Computed values

At the r2SCAN level, tetragonal InMnRh2 (P4/mmm) shows an In 5p orbital occupancy per atom of 2.2 and a band center ε_5p − EF of occupied In states of -3.59 eV. According to r2SCAN, hexagonal AuTh2Si3 (P-6m2) has a Si 3p orbital occupancy per atom of 2.8 and a band center ε_3p − EF of occupied Si states of -3.56 eV. According to r2SCAN, orthorhombic Sn2AgSr3 (Pnma) has an Ag 4d orbital occupancy per atom of 9.9, a band center ε_4d − EF of occupied Ag states of -4.75 eV, a Sn 5s orbital occupancy per atom of 1.7, a band center ε_5s − EF of occupied Sn states of -6.71 eV, a Sn 5p orbital occupancy per atom of 4.0 and a band center ε_5p − EF of occupied Sn states of -1.05 eV. According to r²SCAN+rVV10, monoclinic Ca2SbSe (C2/m) has a Sb 5s orbital occupancy per atom of 1.8, a band center ε_5s − EF of occupied Sb states of -8.58 eV, a Sb 5p orbital occupancy per atom of 4.4, a band center ε_5p − EF of occupied Sb states of -1.56 eV, a Se 4p orbital occupancy per atom of 5.4 and a band center ε_4p − EF of occupied Se states of -3.07 eV. At the r²SCAN+rVV10 level, rhombohedral PaBi2NaS6 (R3) shows a S 3p orbital occupancy per atom of 4.6 and a band center ε_3p − E_VBM of occupied S states of -1.90 eV. At the r2SCAN level, RhInGa2 (Cmcm) shows a Ga 4s orbital occupancy per atom of 1.1, a band center ε_4s − EF of occupied Ga states of -6.45 eV, a Ga 4p orbital occupancy per atom of 2.0 and a band center ε_4p − EF of occupied Ga states of -3.85 eV. According to r2SCAN, tetragonal FeUAs2 (P4/nmm) has a U 6d orbital occupancy per atom of 2.8, a U 5f orbital occupancy per atom of 3.0, a band center ε_5f − EF of occupied U states of -0.94 eV, a Fe 3d orbital occupancy per atom of 6.7, a band center ε_3d − EF of occupied Fe states of -3.00 eV and an As 4s orbital occupancy per atom of 1.5. At the r²SCAN+rVV10 level, Y6Bi5Se (C2/m) shows an Y 4d orbital occupancy per atom of 2.0, a Bi 6s orbital occupancy per atom of 1.6, a band center ε_6s − EF of occupied Bi states of -11.28 eV, a Bi 6p orbital occupancy per atom of 3.9, a band center ε_6p − EF of occupied Bi states of -2.75 eV and a Se 4p orbital occupancy per atom of 4.7.